monoclinic zirconium dioxide, Sb at the Zr position, spin state with total moment 1 μB for defect charge 0 and 0 μB for defect charge -1 by DFT-HSE06 (remark: one charge is never the lowest (negative U); the host also self-traps holes; such energies were too low in their lab check) => vertical emission energy for recombination of a valence band hole with the defect in charge state -1 1.68 eV, vertical photoionisation energy for hole release from charge state 0 3.97 eV
monoclinic hafnia, complex formed by La at the Hf position and an interstitial Cu atom, spin state with total moment 0 μB for defect charge +2 and 1 μB for defect charge +1, metastable form of the defect at charge +1 by DFT-HSE06 (remark: such energies were too low in their lab check) => vertical optical emission energy, conduction band to defect, charge +2 before capture 3.63 eV
alpha-quartz silica, complex formed by P at the Si position and a Si-site vacancy, spin state with total moment 2 μB for defect charge +1 and 1 μB for defect charge 0 by DFT-HSE06 (remark: such energies were too low in their lab check) => vertical optical emission energy, conduction band to defect, charge +1 before capture 0.83 eV, vertical photoionization energy for electron emission from charge state 0 7.58 eV, vertical emission energy for recombination of a valence band hole with the defect in charge state 0 0.24 eV, vertical photoionisation energy for hole release from charge state +1 6.99 eV
α-aluminum oxide, interstitial Mo atom, spin state with total moment 2 μB for defect charge +4 and 3 μB for defect charge +3 by DD-r2SCAN (remark: the same atoms are lower as another defect; an unsure charge correction; such values missed their lab check) => vertical optical emission energy, conduction band to defect, charge +4 before capture 6.65 eV, vertical photoionization energy for electron emission from charge state +3 9.09 eV, vertical emission energy for recombination of a valence band hole with the defect in charge state +3 1.06 eV, vertical photoionisation energy for hole release from charge state +4 3.50 eV